Compound  Symmetry  Method  Static dielectric constant κ
rhombohedral KScS2  R-3m  DFT (r2SCAN)  13.1
tetragonal GeC4  I41/a  DFT (r2SCAN)  8.3
trigonal NaLiF2  P3m1  r2SCAN+rVV10  5.1
orthorhombic K2Be2TeS4  Cccm  r2SCAN+rVV10  19.0
full-Heusler Na2TlSb  -  hybrid DFT (HSE06)  238.6
trigonal LiScTe2  P3m1  r2SCAN+rVV10  14.8
orthorhombic ZnSeS2  Ama2  DFT (r2SCAN)  9.7
LiTl2YF6  Fm-3m  r2SCAN+rVV10  32.2